Within r²SCAN+rVV10, amorphous As39S61 (remark: a learned potential made the glass; this method failed its lab check; its conductivities tend to be low) is found to have a kAF (T = 300 K) of 0.185 W/m-K and a coefficient of thermal diffusivity at room temperature of 0.130 mm²/s.

Within r²SCAN+rVV10, non-crystalline Ta₀.₅₂Ti₀.₂₁Nb₀.₀₇Te₀.₂O₂.₂₉₅ (remark: a learned potential made the glass; this method failed its lab check; its conductivities tend to be low) is found to have a kAF (T = 300 K) of 0.687 W/m-K and a coefficient of thermal diffusivity at room temperature of 0.305 mm²/s.

Within r²SCAN+rVV10, non-crystalline Si-H (38 at.% H, balance Si, 1.868 g/cm3) (remark: a learned potential made the glass; this method failed its lab check; its conductivities tend to be low) is found to have a kAF (T = 300 K) of 0.484 W/m-K and a coefficient of thermal diffusivity at room temperature of 0.292 mm²/s.

Within r²SCAN+rVV10, non-crystalline Ta₀.₈₆Nb₀.₁₄O₂.₅ (remark: a learned potential made the glass; this method failed its lab check; its conductivities tend to be low) is found to have a kAF (T = 300 K) of 0.687 W/m-K and a coefficient of thermal diffusivity at room temperature of 0.316 mm²/s.

non-crystalline Ge₀.₂₉As₀.₂₁Te₀.₄₂Se₀.₀₈ was studied in r²SCAN+rVV10 (remark: a learned potential made the glass; this method failed its lab check; its conductivities tend to be low), where its kAF (T = 300 K) equals 0.136 W/m-K and its coefficient of thermal diffusivity at room temperature equals 0.107 mm²/s.

non-crystalline BH (atomic ratio B:H = 80:20, 1.748 g/cm3) was studied in r²SCAN+rVV10 (remark: a learned potential made the glass; the alloy has partly unmixed; this method failed its lab check; its conductivities tend to be low), where its kAF (T = 300 K) equals 0.845 W/m-K and its coefficient of thermal diffusivity at room temperature equals 0.384 mm²/s.

Within r²SCAN+rVV10, non-crystalline Ge₀.₃As₀.₃Te₀.₂₈Se₀.₁₂ (remark: a learned potential made the glass; this method failed its lab check; its conductivities tend to be low) is found to have a kAF (T = 300 K) of 0.149 W/m-K and a coefficient of thermal diffusivity at room temperature of 0.111 mm²/s.

non-crystalline Si₀.₁₃As₀.₃₁Se₀.₅₆ was studied in r²SCAN+rVV10 (remark: a learned potential made the glass; this method failed its lab check; its conductivities tend to be low), where its kAF (T = 300 K) equals 0.140 W/m-K and its coefficient of thermal diffusivity at room temperature equals 0.109 mm²/s.